{"formula": "ZrCu2Ga(10-10) slab", "sg": "P63/mmc", "case": "7.2 Å thin film", "xc": "SG4", "remark": "doubtful: it includes the strain energy of another functional's geometry", "surface energy [J/m²]": 2.29}
{"formula": "AgCu2GaS4", "sg": "Pmn21", "xc": "hybrid DFT (HSE06)", "density of states within about 0.4 eV of the Fermi level [states/eV per atom]": 0.516}
{"formula": "TlGeSbBr6", "sg": "P312", "case": "neutral Br-site vacancy, simulation box of 27 atoms", "xc": "DFT-PBEsol", "calculated widest gap near the Fermi level [eV]": 0.814, "calculated gap between filled and empty levels [eV]": 0.446}
{"formula": "Au2Zn2In", "sg": "I4/mmm", "case": "neutral antisite Au on the Zn sublattice, simulation box of 25 atoms", "xc": "DFT-PBEsol", "density of states within about 0.4 eV of the Fermi level [states/eV per atom]": 0.324}
{"formula": "Hf2TaSSe5", "case": "neutral Se-site vacancy (site 1 of 5) in a sheet, simulation box of 27 atoms", "xc": "DFT-PBEsol", "remark": "doubtful", "density of states within about 0.4 eV of the Fermi level [states/eV per atom]": 0.451}
{"formula": "Hf2Ta3Si4(010) slab", "sg": "P21/c", "case": "10.2 Å thin film", "xc": "hybrid DFT (HSE06)", "remark": "doubtful: it includes the strain energy of another functional's geometry", "surface energy [J/m²]": 2.72}
{"formula": "CaCr2B6", "sg": "Immm", "case": "neutral antisite Ca on the Cr sublattice, simulation box of 27 atoms", "xc": "DFT (LDA)", "density of states within about 0.4 eV of the Fermi level [states/eV per atom]": 0.368}
{"formula": "MgSc2Sn2(100) slab", "sg": "P4/mbm", "case": "3.7 Å thin film", "xc": "DFT-PBEsol", "work function [eV]": 3.80}
{"formula": "SrIrNiZn(11-20) slab", "sg": "R3m", "case": "6.3 Å thin film", "xc": "hybrid DFT (HSE06)", "density of states within about 0.2 eV of the Fermi level [states/eV per atom]": 0.424}
{"formula": "TiMnRuSn", "sg": "F-43m", "case": "Zn substituting for Mn, 1 in 8", "xc": "PBEsol+DMFT", "largest lasting moment of a d shell in the paramagnet [μB]": 2.736, "largest instantaneous moment of a d shell [μB]": 3.066}
{"formula": "Sn2Ge5C", "sg": "Pm", "case": "neutral Ge-site vacancy (site 4 of 5), supercell size: 32 atoms, reference: pure elements", "xc": "vdW-DF2", "remark": "doubtful: it includes the strain energy of another functional's geometry", "defect formation energy [eV]": -1.31}
{"formula": "Pt4In", "sg": "Imma", "case": "(001) surface, 13.9 Å film", "xc": "hybrid DFT (HSE06)", "work function [eV]": 4.56}
{"formula": "La2Sc4As2S", "sg": "Cm", "xc": "SevenNet-l3i5 (machine-learned potential)", "energy of formation [eV per atom]": -1.03}
{"formula": "Ir2BiAsS2", "sg": "P21", "xc": "mBJ", "mean electron mass [electron masses]": 0.78}
{"formula": "Ga2Al4N3P3", "sg": "Cm", "case": "Fe substituting for Ga (4-fold site), 1 of 4 replaced", "xc": "DFT (r2SCAN)", "lattice constant a [Å]": 18.14, "lattice constant b [Å]": 3.500, "lattice constant c [Å]": 5.686, "mean distance from the doped site to its 2 nearest neighbours [Å]": 2.032, "change in volume per atom [%]": -0.112}
{"formula": "SrAg2GaSn", "sg": "Imm2", "case": "(010) surface, 6.7 Å film", "xc": "BLYP", "remark": "doubtful", "density of states within about 0.2 eV of the Fermi level [states/eV per atom]": 0.430}